DFT results

beta-Ga2O3 (C2/m), Be on Ga's site next to a vacancy of O, charge +1, on the O site with 3 Ga at 1.84 to 1.94 Å and the Ga site with 4 O at 1.84 to 1.87 Å, atom: Be with 3 O at 1.56 to 1.58 Å, part of the defect; PBEsol ΔSCF on r2SCAN geometries (remark: such values missed their lab check, which had only other elements); Be 1s core-level binding energy shift relative to substitutional Be on the Ga site in charge state -1: 0.80 eV